[DFT (r2SCAN)] tetragonal Zn2SnPbSb4 (I-4), at p = 6 GPa: volume = 29.1 Å³/atom